Calculated properties

FePd6Zn5 [C2/m] by PBEsol+SOC -> density of states N(E) averaged over approximately E_F ± 0.4 eV 0.439 states/eV per atom, largest on-site spin moment 3.091 μB, maximum absolute site-resolved orbital moment m_orb 0.065 μB
MnNb6Rh [Pm-3] by OFR2 -> density of states N(E) averaged over approximately E_F ± 0.4 eV 0.913 states/eV per atom
Mg2Pt3Si [R-3m], neutral Pt-on-Mg antisite, 24-atom cell by HSE06 -> density of states N(E) averaged over approximately E_F ± 0.4 eV 0.216 states/eV per atom
FeRhNi2 [P4/mmm], Cu substituting for Fe, 25% Cu by r²SCAN -> density of states N(E) averaged over approximately E_F ± 0.4 eV 0.806 states/eV per atom, spin polarization around the Fermi energy -43.56 %, total spin moment per cell 18.82 μB, largest on-site spin moment 3.277 μB
CuAl2-type NiTa2 [I4/mcm], As(Ni), 1 in 8 by PBEsol -> density of states N(E) averaged over approximately E_F ± 0.4 eV 0.859 states/eV per atom
inverse perovskite InNSm3, Sn(In), 1 in 8 by PBEsol -> density of states N(E) averaged over approximately E_F ± 0.4 eV 4.099 states/eV per atom, spin polarization around the Fermi energy 84.65 %, total spin moment per cell 136.8 μB, largest on-site spin moment 5.353 μB
GeRh2SiSr2 [P4mm] by optB88-vdW -> density of states N(E) averaged over approximately E_F ± 0.4 eV 0.521 states/eV per atom
InNi3 [Pm-3m], Mn(Ni), 16.7% Mn by rMS-RPBEl -> density of states N(E) averaged over approximately E_F ± 0.4 eV 0.593 states/eV per atom, spin polarization around the Fermi energy -32.61 %, total spin moment per cell 5.393 μB, largest on-site spin moment 3.807 μB
Cu3RuZn4 [P4/mmm] by HSE06 -> density of states N(E) averaged over approximately E_F ± 0.4 eV 0.261 states/eV per atom
SbTaTi2 [P4_2/mmc], Ti(Sb)[0], 32-atom cell by HSE06 -> density of states N(E) averaged over approximately E_F ± 0.4 eV 0.942 states/eV per atom
MnFe6Ga6 [Immm], neutral Fe vacancy (site 2 of 2), 26-atom cell by r²SCAN -> density of states N(E) averaged over approximately E_F ± 0.4 eV 0.480 states/eV per atom, spin polarization around the Fermi energy -28.27 %, total spin moment per cell 32.26 μB, largest on-site spin moment 3.964 μB
L12 Cu3Pd, As(Cu), 8.33% As by PBEsol -> density of states N(E) averaged over approximately E_F ± 0.4 eV 0.278 states/eV per atom
Al3AuPt2Zr3 [P31m], Pd(Pt), 1 in 6 by PBEsol -> density of states N(E) averaged over approximately E_F ± 0.4 eV 0.533 states/eV per atom
CuSb3Zr5 [P6_3/mcm], Zr(Cu)[0], 36-atom cell by r²SCAN -> density of states N(E) averaged over approximately E_F ± 0.4 eV 0.617 states/eV per atom
Ga4In4Mg [I4/mmm] by r2SCAN+SOC -> density of states N(E) averaged over approximately E_F ± 0.4 eV 0.380 states/eV per atom
CMgY3 [Pm-3m], Va(C)[0], 40-atom cell by LDA -> density of states N(E) averaged over approximately E_F ± 0.4 eV 1.069 states/eV per atom
Co3In7 [Im-3m], neutral In vacancy (4-fold site), 40-atom cell by PBEsol -> density of states N(E) averaged over approximately E_F ± 0.4 eV 0.937 states/eV per atom, spin polarization around the Fermi energy -35.27 %, total spin moment per cell 6.923 μB, largest on-site spin moment 0.920 μB
NOSc2 [R-3m], B(i)[0], 28-atom cell by AM05 -> density of states N(E) averaged over approximately E_F ± 0.4 eV 0.213 states/eV per atom
AsCa [P-62m] by LDA -> density of states N(E) averaged over approximately E_F ± 0.4 eV 0.143 states/eV per atom
Al4Pt2TaTi [Pmm2], Va(Pt)[0] (next to 6 Al, 2 Pt, 2 Ta and 2 Ti), 32-atom cell by HSE06 -> density of states N(E) averaged over approximately E_F ± 0.4 eV 0.470 states/eV per atom
N6TiZr5 [P-3m1] by LDA -> density of states N(E) averaged over approximately E_F ± 0.4 eV 0.345 states/eV per atom
NbO [Pm-3m], As(Nb), 1 in 12 by PBEsol -> density of states N(E) averaged over approximately E_F ± 0.4 eV 0.318 states/eV per atom
AlGaSc [P-6m2], W(Sc), 1 in 12 by HSE06 -> density of states N(E) averaged over approximately E_F ± 0.4 eV 0.292 states/eV per atom
La4Ni3O8 [I4/mmm], Cr(Ni) (site 1 of 2), 1 in 6 by BEEF-vdW -> density of states N(E) averaged over approximately E_F ± 0.4 eV 0.182 states/eV per atom, spin polarization around the Fermi energy -7.13 %, total spin moment per cell 6.65 μB
Fe4ScSi2 [P4_2/mnm], Si(Fe)[0], 28-atom cell by PBEsol (remark: doubtful) -> density of states N(E) averaged over approximately E_F ± 0.4 eV 0.800 states/eV per atom, spin polarization around the Fermi energy -7.13 %, total spin moment per cell 13.56 μB, largest on-site spin moment 1.418 μB
GaRh9W2 [P4/mmm] by r2SCAN+D3(BJ)-ATM -> density of states N(E) averaged over approximately E_F ± 0.4 eV 0.633 states/eV per atom
MoP2 [Cmc2_1], In(Mo), 1 in 12 by optB88-vdW -> density of states N(E) averaged over approximately E_F ± 0.4 eV 0.262 states/eV per atom
TiMoTe4 [P-3m1], Se substituting for Te (site 1 of 4), 1 in 24 by rev-vdW-DF2 -> density of states N(E) averaged over approximately E_F ± 0.4 eV 0.422 states/eV per atom
Rh4PdAl5 [P4/mmm], neutral Pd vacancy, 40-atom cell by r2SCAN-L -> density of states N(E) averaged over approximately E_F ± 0.4 eV 0.305 states/eV per atom
Ni2ZnSn3Pb [Cm] by LDA -> density of states N(E) averaged over approximately E_F ± 0.4 eV 0.414 states/eV per atom
Ag4Cu4Rh [I4/mmm] by v2-sregTM -> density of states N(E) averaged over approximately E_F ± 0.4 eV 0.447 states/eV per atom
half-Heusler MgNiSb, Cd(Mg), 25% Cd by r2SCAN+SOC -> density of states N(E) averaged over approximately E_F ± 0.4 eV 0.488 states/eV per atom